Calculated properties

Ru(0001) slab with an ordered (2×2) overlayer of O adatoms in threefold hcp positions (¼ monolayer), surface Ru atom (bonded to O and 9 Ru, and to Cl of the adsorbate; 1.1 Å below the adsorbate-free surface's top heavy atom; one of 2 alike) beside the adsorbed product of the step HfCl4 → HfCl3* + Cl*, 0.99 nm⁻² coverage by r2SCAN on r2SCAN+rVV10 geometries (remark: the product may have lower forms) => net Bader charge of the ruthenium atom in the ground state 0.33 e, final-state partial charge on Ru from Bader analysis, including the charge of the core hole 0.01 e
Ru-for-Ta substitution in amorphous Ru$_{37}$Ta$_{37}$N$_{26}$, mean of the per-site values by r²SCAN (remark: a learned potential made the glass) => Bader partial charge of ruthenium 0.27 e, QTAIM atomic volume of Ru 15.9 Å3, Ru magnetic moment 0.0 μ_B, shortest interatomic distance from Ru 2.04 Å
one Ru adatom on free-standing monolayer 1H-MoS$_{2}$ with a 21.8° pentagon-heptagon tilt boundary containing S-S bonds, at the relaxed adatom position by r2SCAN+rVV10 => Bader partial charge of ruthenium 0.31 e, minimum Ru–S distance 2.25 Å, minimum Ru–Mo distance 2.64 Å
bare RuAl(110), surface Ru atom (bonded to 6 Al and 4 Ru, and to 2 C and Ru of the adsorbate; 0.2 Å above the adsorbate-free surface's top heavy atom) beside reacted Ru(EtCp)2 (split into C14H17Ru (on Al and Ru) and H (on Ru)), coverage 1.00 per nm² by r2SCAN on r2SCAN+rVV10 geometries (remark: other products may be lower) => net Bader charge of the ruthenium atom in the ground state -1.29 e, final-state partial charge on Ru from Bader analysis, including the charge of the core hole -1.23 e
Ru atom inserted into amorphous LaAlO$_{3}$, q = +2 e, averaged over the simulation cells by r²SCAN (remark: a learned potential made the glass) => Bader charge on the ruthenium (Ru) atom before migration 1.02 e, M$_{tot}$ at the migration IS 2 μ_B, nearest-neighbour distance of Ru in the initial state of migration 1.98 Å, elastic strain energy of the glass network at the start of migration 3.62 eV
one ruthenium atom on an unsupported 1H-WS$_{2}$ monolayer with two neighbouring sulfur vacancies on the upper side, adsorbed from above by r2SCAN+rVV10 => Bader partial charge of ruthenium 0.05 e, Hirshfeld magnetic moment of Ru 1.79 μ_B, total magnetic moment 2 μ_B, minimum Ru–W distance 2.51 Å
one Ru atom on free-standing monolayer 1T-HfSe2 with two Se vacancies, one in each face and as close as they can be, where it lands by r2SCAN+rVV10 => Bader partial charge of ruthenium -1.13 e, Hirshfeld magnetic moment of Ru 0.00 μ_B, total magnetic moment 0 μ_B, minimum Ru–Hf distance 2.48 Å
extra Ru atom in borophosphosilicate glass with 3 B and 2 P per 14 Si, q = +2, average of the lowest-energy sites of the cells by r²SCAN (remark: the glass is a bond-switching model) => Bader partial charge of ruthenium 1.41 e, total magnetic moment 4 μ_B